First-principles data

| Compound | Space group | System | Method | Remark | Binding energy (positive if they attract) [eV] |
|---|---|---|---|---|---|
| Cu | Fm-3m | W-C pair (W on Cu's site and interstitial C), 108-site supercell, 1.90 Å apart, sharing 4 host neighbours, C beside 5 Cu | PBEsol on rescaled r2SCAN geometries | not checked against measurements | 1.163 |